Crystal	System	Method	Shortest adsorbate–surface N–Mo distance (N of the adsorbate, Mo of the surface) [angstrom]	z-position of the precursor Hf relative to the top heavy atom of the undisturbed layer [angstrom]	Bader charge of the adsorbate [e]
bare molybdenum(110)	tetrakis(dimethylamido)hafnium adsorbed on a full inhibitor layer of trimethoxy(propyl)silane (bound by Si(nPr)(OMe)3 → SiC5H13O2* + CH2O* + ½ H2; 2.0 per nm²), less one molecule per cell,, 1.54 nm² cell	r2SCAN+rVV10	2.44	-0.8	-0.06